{"formula": "Ru", "sg": "P63/mmc", "case": "C-Cl pair (interstitial C and Cl off-centre on a vacant Ru site), 96-site supercell, 4.78 Å apart, sharing no host neighbours, C beside 6 Ru, Cl beside 3 Ru", "xc": "r²SCAN", "remark": "not checked against measurements; may include binding to the vacancy beside Cl; the interaction reaches far, so further shells and periodic images may matter", "binding energy of the complex (positive if association is favoured) [eV]": 0.109}
{"formula": "Cu", "sg": "Fm-3m", "case": "Mn-F pair (Mn on Cu's site and F on Cu's site), 108-site supercell, 4.00 Å apart, on lattice sites 3.57 Å apart, sharing no host neighbours", "xc": "RPBE on rescaled r2SCAN geometries", "remark": "the same calculation in r2SCAN missed its lab check on indium's pairs in Cu and Ag", "binding energy of the complex (positive if association is favoured) [eV]": -0.011}